| Crystal | Symmetry | Case | Theory | Remark | Result |
|---|---|---|---|---|---|
| combined attack of HF and H3O⁺ on BF2–OSi(OH)3 with B–O bond rupture in water (molecular model of borosilicate glass) | - | 3 further explicit waters, etchant at 1 mol/L, its parts already together, associative path | ωB97M-V/C-PCM//B3LYP-D4 | this method missed its lab check; no saddle was found, so a constrained structure stands in for it | Gibbs free energy of TS3 (B-O bond cleavage) relative to the separated reactants at 25 °C 46.1 kJ/mol |
| reaction C2H6* → C2H5* + H* on Al-terminated D023-ZrAl3(110) | - | - | RPBE//rev-vdW-DF2 | not checked against measurements | ΔE of reaction with adsorbates at infinite separation 0.38 eV |
| bare TiO2-terminated tetragonal SrTiO3(001) after adsorption of 2.5 HCl per nm² | - | reaction HCl(g) → HCl(surface, split or whole), 1.21 nm² cell | r2SCAN+rVV10 | not checked against measurements | average ΔE of reaction over the coverage range from zero to the present coverage -1.83 eV; mean differential reaction energy over the coverage step from 0.8 per nm² to this coverage -1.77 eV |
| 5-fold site on the ScF3(100) surface | - | reaction Sc* + 3 F* + 2 PEt3(g) → Sc vacancy + ScF3(PEt3)2(g) at a top Sc atom (originally bonded to 5 F), 1.62 nm² cell | ωB97M-V//r2SCAN+rVV10 | not checked against measurements; includes a rearrangement of the surface; the vacancy's form may be peculiar to r2SCAN+rVV10 | energy change of the overall reaction per etched atom 3.16 eV |
| CuI adsorbed on Al/Cu-terminated θ-CuAl2(101) | - | - | rev-vdW-DF2 | this method missed its lab check on binding energies | ΔG_ads (harmonic approximation, 200 °C, 10 Pa) -2.08 eV; ΔG_ads (harmonic approximation, 300 °C, 10 Pa) -1.84 eV; ΔG_ads (harmonic approximation, 400 °C, 10 Pa) -1.61 eV |
| the aqueous conversion of [RuO2(C4H4O6)(H2O)] (trigonal bipyramidal, triplet, ligand bound by 1 alcohol O and 1 carboxyl O, protonated at alcohol O and carboxyl O) to [RuO(C4H4O6)(OH)2] (square pyramidal, singlet, ligand bound by 2 alcohol O, protonated at carboxyl O ×2) | - | balanced by liquid water; ligand, in any protonation state: L-tartrate | r2SCAN-D4/SMD//B3LYP-D4 with no outer waters | not checked against measurements | standard free energy change ΔG° at 25 °C -19.9 kJ/mol |
| diffusive transport of copper in the bulk of ruthenium | - | - | rev-vdW-DF2 | the same calculation in r2SCAN missed its lab check | ΔE_sub of Cu relative to the most stable Cu state there 0.00 eV; excess energy of the Cu_Ru–V_Ru defect complex over the most favorable Cu state there 2.67 eV |
| amorphous In-Ga-Zn-O (In:Ga:Zn = 3:1:1) | - | O atom (neighbours Zn at 1.90 Å (which has 4 O), In at 2.09 Å (3 O), In at 2.19 Å (6 O); 3.41 Å from the defect) at an O vacancy with one H 3.6 Å away (charge -1; as H on metal; the missing O was bonded to 3 In; the metals nearest to the vacant site are Ga at 1.7 Å, In at 1.7 Å, In at 2.3 Å, In at 3.1 Å and In at 3.1 Å) | r²SCAN | not checked against measurements; a learned potential made the glass; it may ionize in a larger cell; metals trap two of the electrons, and in HSE06 such forms are almost never as stable as charge +1; without the cell's charged background, about 0.2 eV higher per unit of positive charge; with the core hole its sign may differ | initial-state O 1s core-level shift (CLS) from the mean O binding energy in the defect-free film -0.54 eV; ΔEB(O 1s, initial state) with respect to the same site in the defect-free cell -0.34 eV |
| Sb_W in a-W50Si20N30 | - | mean over sites | r²SCAN | not checked against measurements; a learned potential made the glass | E_sub with μ_Sb and μ_W set to the bulk elements 2.04 eV |
| H2 interstitial in amorphous Ga-Zn oxide with a cation ratio of Ga:Zn = 1:5 | - | mean over sites beside voids | r2SCAN + transition-state theory | a learned potential made the glass; not checked against measurements | log10 of the per-second rate of H2 relocation over the lowest barrier, 0 charge state, 100 °C 0.4; log10 of the per-second rate of H2 relocation over the lowest barrier, 0 charge state, 250 °C 3.7; log10 of the per-second rate of H2 relocation over the lowest barrier, 0 charge state, 400 °C 5.6 |
| a-Al2O3/β-Ga2O3(-201) | - | Ga atom (bonded to 4 O at 1.81 to 2.19 Å; 3.0 Å from the defect's centre; 4.3 Å into the β-Ga2O3 from the interface) at an O vacancy (charge +2; 3.1 Å into the β-Ga2O3 from the interface) in a stack | r2SCAN ΔSCF on HSE06 geometries | atoms' shifts narrowly missed their lab check; one small model of the interface; the glass has partly ordered | ΔEB(Ga 2p) relative to the mean line in defect-free β-Ga2O3 1.08 eV |
| reaction Mo(CO)* → Mo* + CO* on Mo/Si-terminated tetragonal MoSi2(110) | - | - | rev-vdW-DF2 | this method puts whole depositions too far uphill | ΔE of reaction with adsorbates at infinite separation -0.06 eV |
| inward diffusion of F at the Sc-terminated ScSi(010) surface | - | axes c < a < b, the most weakly bound atom of an adsorbed layer of 10.3 F atoms/nm² (6 per cell), with the others left on the surface, from its most stable site on the surface to that up to 2.15 Å deep | r2SCAN+rVV10 + harmonic transition-state theory on rescaled rev-vdW-DF2 geometries and vibrations | not checked against measurements; rough, as the saddle is mainly a motion of other atoms; the saddle leads to a state with another adatom moved | common logarithm of the first-order rate constant (s⁻¹) at 200 °C -2.5; common logarithm of the first-order rate constant (s⁻¹) at 300 °C 0.2; common logarithm of the first-order rate constant (s⁻¹) at 400 °C 2.0 |
| beta-SiC | - | iron on the carbon site, charge +3, 3 unpaired electrons, Fe relaxed off the site, like an interstitial beside a vacancy, no free-carrier scattering, 1e20 defects/cm³ | r2SCAN + T-matrix and Boltzmann transport | this method missed its lab check on dopants that give free carriers; the defect's scattering is probably a little low; leaves out scattering by the defect's spin or reorientation; may not be converged in the phonon mesh | lattice thermal conductivity at 300 K with defect scattering from force-constant changes only 211 W/mK |
| HfSiO4 | I41/amd, tetragonal | titanium on the hafnium site neighboring the oxygen vacancy, charge -2, spin 1, about Cs symmetry, nucleus: Hf with 7 O at 2.07 to 2.27 Å, 3.28 Å from the atom with the most spin | PBEsol on HSE06 geometries | hardly checked against measurements for such a metal; the isotropic part lacks core polarization | A_iso(¹⁷⁷Hf) 11.9 MHz; ¹⁷⁷Hf anisotropic hyperfine parameter b (A∥ = a + 2b) 2.05 MHz |
| reaction Mo((CH3)3CN)2Cl2* → Mo((CH3)3CN)2Cl* + Cl* on Mo(110) precovered with 6.8 Cl per nm² | - | 1.75 nm² cell | harmonic transition-state theory on optB88-vdW//rev-vdW-DF2 | the same calculation in rev-vdW-DF2 missed its lab check on clean surfaces' barriers; a ligand has nearly left the adsorbed molecule; an earlier saddle may be higher; may be too fast, as any rise to the separated fragments isn't counted | log10 of the rate constant of the forward reaction in s⁻¹ at 200 °C 9.9; log10 of the rate constant of the forward reaction in s⁻¹ at 300 °C 10.4; log10 of the rate constant of the forward reaction in s⁻¹ at 400 °C 10.8 |
| isolated Ni adatom on Co(0001) under 1.5% biaxial compressive strain | - | - | RPBE | not checked against measurements | adatom migration barrier for hopping in the most favorable direction 0.131 eV |
| elementary step CH2CCH* + O* → CHCCH* + OH* on Rh(100) | - | - | harmonic transition-state theory on RPBE//rev-vdW-DF2 | - | log10(kf/s⁻¹) at 200 °C, per site at unit coverages 2.7; log10(kf/s⁻¹) at 300 °C, per site at unit coverages 4.4; log10(kf/s⁻¹) at 400 °C, per site at unit coverages 5.7; log10 of the site-normalized backward rate constant in s⁻¹ at unit coverages, 300 °C 5.5 |
| amorphous Ga-Zn oxide (Ga:Zn = 2:1) | - | O atom (neighbours Ga at 1.90 Å (which has 4 O), Ga at 1.91 Å (4 O), Ga at 1.93 Å (4 O); 2.78 Å from the defect) at an O vacancy (charge 0; the missing O was bonded to 2 Ga and 1 Zn; nearest metals Ga at 1.7 Å, Zn at 1.7 Å, Ga at 2.4 Å, Ga at 3.2 Å and Ga at 3.5 Å), 1 eV broadening, energy scale calibrated to ZnO's measured peak | r2SCAN with a full core hole | not checked against measurements; a learned potential made the glass | X-ray absorption cross section at the single peak of the oxygen K edge 1.38 Mb |
| dication [Mn(C2H8N2)2(H2O)2]²⁺ in water | - | octahedral, sextet, ligand bound by 4 amine N; ligand, in any protonation state: ethylenediamine | B3LYP-D4/C-PCM with no outer waters | - | highest harmonic frequency 3837 cm⁻¹ |
| hydroxylated monoclinic ZrO2(-111), with 4.5 bridging OH per nm² | - | surface Zr atom (bonded to 6 O, and to O and C of the adsorbate; 1.3 Å below the adsorbate-free surface's top heavy atom) beside intact adsorbed CO2, coverage 0.75 per nm² | r2SCAN ΔSCF on r2SCAN+rVV10 geometries | its lab check passed, but had no case like this; its calibration, in a metal, may not carry over; a bond of the surface opens; less sure for a transition metal in a compound | EB(Zr 3d5/2) (adsorbate-free surface E_vac = 0, calibrated to one experimental line) 186.50 eV |
| aqueous Sn-O scission with HCl as the etching species (Sn(OH)-OSnOH cluster for SnO) | - | 3 further explicit waters, etchant at 1 mol/L, its parts already together, a path on which the metal first binds the new group | B3LYP-D4/C-PCM | this method missed its lab check; rough, as its top isn't a saddle; the metal has fewer neighbors than in many solids, so may react far more easily than its film; the metal may hold too few waters; ωB97M-V's barriers on metals are below measured ones; forms with a further bridge, which can be much lower, were left out | ΔG(lower → upper point) at T = 25 °C using the barrier-determining pair from ωB97M-V 20.8 kJ/mol |
| substitutional defect Mg_S in an unsupported 2H-MoS2 sheet one monolayer thick | - | - | rev-vdW-DF2 | - | most stable charge state for EF at midgap 0.00 e |
| amorphous indium gallium oxide with an atomic In:Ga ratio of 1:2 | - | O atom (bonded to 1 In and 2 Ga; 3.22 Å from the defect) at an O vacancy (charge 0; the missing O was bonded to 1 In and 2 Ga; nearest metals Ga at 1.7 Å, In at 1.8 Å, Ga at 2.4 Å, Ga at 3.4 Å and Ga at 3.4 Å) | r²SCAN | such values missed their lab check; a learned potential made the glass; it may ionize in a larger cell | oxygen-17 quadrupolar coupling C_Q 4.67 MHz; EFG asymmetry parameter η 0.43 |
| an O vacancy in amorphous In-La oxide (In:La = 5:1) | - | mean over sites | r2SCAN + transition-state theory | a learned potential made the glass; not checked against measurements | log10 k_hop(400 °C) in s⁻¹, minimum-Em vacancy jump, vacancy charge +2 9.6 |
| ZB GaAs | - | boron interstitial, charge -1 | HSE06 (partly with r2SCAN force constants) + T-matrix | not checked against measurements; the defect's scattering is probably a little low; a charged defect's resonance can depend on the cell's size; from a small supercell, whose images affect the defect strongly | lowest resonant phonon-scattering frequency, sharp or broad, from the scattering phase shifts 1.7 THz |
| amorphous In-Ga-Zn oxide (In:Ga:Zn = 5:1:6) | - | Zn atom (bonded to 4 O; 2.73 Å from the defect) at interstitial H (charge +1; as a hydroxyl; nearest metals In at 2.6 Å, Zn at 2.7 Å, In at 2.8 Å, In at 2.8 Å and Ga at 2.9 Å) | r²SCAN | such values missed their lab check; a learned potential made the glass | QCC C_Q for Zn-67 -19.7 MHz; EFG asymmetry parameter η 0.67 |
| A-La2O3 | - | hafnium on the lanthanum site neighboring a native oxygen interstitial, charge +2, spin 1/2, about C1 symmetry, nucleus: O with 1 O at 1.44 Å, 1 Hf at 2.27 Å and 3 La at 2.46 to 3.14 Å, part of the defect, 4.08 Å from the atom with the most spin | DD-PBE0 on HSE06 geometries | - | Fermi contact hyperfine coupling a_iso of ¹⁷O -0.22 MHz; A_dip(¹⁷O) (A∥ = A_iso + 2A_dip) -0.71 MHz; ¹⁷O quadrupole coupling constant -17.6 MHz; N↑ − N↓ in the atom's Voronoi cell 0.003 electrons |
| the reactant complex of the gas-phase reaction Mo(cyclo[CH2CHCHCHCHCHCH])(CO)2 + Si(OH)(CH3)(OSiH3)2 → MoH(cyclo[CH2CHCHCHCHCHCH])(OSi(CH3)(OSiH3)2)(CO)2 | - | singlet; second reactant: a molecular model of a silanol beside a methyl; surface modeled: a low-k organosilicate | PBE0-D3(BJ)//ωB97X-D3(BJ) | not checked against measurements | ΔH_298 with respect to the isolated reactants -138.5 kJ/mol |
| Ge(110)-H surface (one H on each top Ge atom) at an adsorbed HCl coverage of 2.2 per nm² | - | 1.36 nm² cell | RPBE//r2SCAN+rVV10 | a rebuilt layer, which a real surface needn't reach; r2SCAN+rVV10 missed its lab check on level shifts | surface-modification-induced change in vacuum level relative to the electrostatic potential at the slab center 0.55 eV |
| the aqueous cleavage of the Si-Ge bond of SiF3-Ge(GeH3)3 (a cluster model of SiGe) by OH⁻ | - | 3 further explicit waters, etchant at 1 mol/L, associative path | PBE0-D3(BJ)/SMD//B3LYP-D4 | this method missed its lab check | ΔG of the first intermediate (adduct) vs. separated reactants at 25 °C -60.1 kJ/mol; Gibbs energy of the Si–Ge cleavage transition state (TS2) at 25 °C measured from the reactants at infinite separation -36.8 kJ/mol; relative Gibbs energy ΔG of INT2 (bond cleaved, incoming group bound to the central atom, 25 °C, separated reactants as zero) -45.6 kJ/mol; Gibbs energy ΔG of transition state 3 (silicon–oxygen bond formation) at 25 °C with respect to the reactants at infinite separation -36.2 kJ/mol; Gibbs free energy change ΔG from the free reactants to the 3rd intermediate (bond broken, central atom bearing a new group) at 25 °C -53.3 kJ/mol; Gibbs free energy of the fourth transition state (H transfer) relative to the separated reactants at 25 °C -44.2 kJ/mol |
| polar orthorhombic (Pca21) HfO2 with Gd on 6.25% of the cation sites and F on 3.12% of the anion sites | - | stress-free, one quasi-random Hf30Gd2O62F2 cell, uniform polarization reversal with oxygen crossing the cation planes, through Pbcm | r2SCAN+rVV10 | 4f levels left out | volume per cation site at the transition state 32.87 Å³; calculated band gap (at the transition state) 4.74 eV |